Calculated properties

1. Sr2PdAuN [P4/mmm]: HSE12 (remark: doubtful) calculated band gap 0.40 eV
2. Ta2SiB [P63/mmc]: N12 volume 14.0 Å³ per atom
3. Pt3Sb [P63/mmc]: HSE (remark: doubtful: it includes the strain energy of another functional's geometry) energy of formation -0.24 eV per atom
4. BaIrTe [P-6m2]: GGA-PBEsol resistivity times mean free path, ρλ (along c) 57.64 10⁻¹⁶ Ω m²